Crystal  Symmetry  Case  Functional  Remark  Result  experiment
Co2Cu5  C2/m, No. 12  -  PET-OMat-S (machine-learned potential)  -  lowest zone-center optical phonon frequency (negative if imaginary) 109.8 1/cm  -
Co2Ni3As2  -  slab cut parallel to the (010) plane, around 11 Å in thickness, indices relative to the ordered structure's axes, outermost Co exchanged for Fe  GGA-PBEsol  -  magnetic moment per atom 0.43 μB/atom  -
Cs2RbInI4  P2/m  Br substituting for I (next to 3 Cs, 1 In and 2 Rb), 1 in 16  HSE06  -  ΔE_sub -0.39 eV  -
Ag2Cu3Al8  Cmmm, No. 65  neutral Al-site vacancy (10-fold site), supercell size: 26 atoms, reference: pure elements  r2SCAN+rVV10  -  formation energy 1.41 eV  -
Nb14WFe  P4/mmm, No. 123  neutral Nb-site vacancy (site 4 of 5), supercell size: 32 atoms, reference: pure elements  r2SCAN+rVV10  doubtful: it includes the strain energy of another functional's geometry  formation energy 2.67 eV  -
Ru4Ni3  C2/m  (001) surface, 15.2 Å film  r²SCAN  -  mean nearest-neighbor separation 2.526 Å; film thickness measured between the outermost atomic centers 14.02 Å; shortest interatomic distance 2.503 Å  -
LaZnPS  R-3m, No. 166  neutral Zn-on-La antisite, supercell size: 32 atoms, reference: pure elements  HSE06  doubtful: it includes the strain energy of another functional's geometry  formation energy 4.93 eV  -
Ba2Pt3PdGa4  C222, No. 21  Ge-on-Ga substitution (site 3 of 3), 1/12 substitution  optB88-vdW  doubtful: it includes the strain energy of another functional's geometry  ΔE_sub 0.26 eV  -
Na2LaSbTe3S  Pm, No. 6  -  r2SCAN+D3(BJ)-ATM  -  volume 30.8 Å³ per atom  -
TaSn2  P3212  As substituting for Sn, 1 in 18  LDA  doubtful: it includes the strain energy of another functional's geometry  ΔE_sub -0.12 eV  -
Ni3Fe  R-3m, No. 166  -  GGA-PBEsol  -  electronic DOS in a window of about ±0.2 eV centered on the Fermi energy 1.204 states/eV per atom; average Fermi velocity 2.713 10⁵ m/s; degree of spin polarisation around EF -64.26 %; max. atomic spin moment ms 2.472 Bohr magnetons  Ni3Fe (Pm-3m): ordered moment = 3 μB (for Fe, ordered alloy, approximate value, neutron scattering)
Rb3Li3Zn2CdS6  F222, No. 22  -  PBEsol+D3  doubtful  hole effective mass mh* harmonically averaged over directions 1.651 m0  -
SrAg3Ga  I4mm, No. 107  (100) surface plane, 4.7 Å thin film  optB88-vdW  doubtful: it includes the strain energy of another functional's geometry  E_surf 0.78 J m-2  -
Sr4O3F2  C2/m, No. 12  (010) surface plane, 7.2 Å thin film  GGA-PBEsol  -  ionization energy 3.61 eV  -
Al8PAs5Sb2  Pm, No. 6  neutral Al-site vacancy (site 8 of 8), 48-atom supercell  r²SCAN  -  average outward displacement of the defect's nearest neighbors -0.032 Å; largest displacement magnitude among host-lattice atoms 0.125 Å  -
Mg2MnAu9  P4/mmm, No. 123  neutral Au-site vacancy (site 2 of 4), 24-atom supercell  r2SCAN+rVV10  -  electronic DOS in a window of about ±0.4 eV centered on the Fermi energy 0.299 states/eV per atom; degree of spin polarisation around EF -10.04 %; total spin magnetic moment of the cell 9.432 Bohr magnetons; max. atomic spin moment ms 4.512 Bohr magnetons  -